At the MACE-MPA-0 (machine-learned potential) level, a sheet of Zr2Sn2S4TeSe3 shows a mixing enthalpy ΔH_mix with respect to ZrSnS₂Se₂ and ZrSnS₂Te₂ in the same 2D structure of 3.004 meV per atom.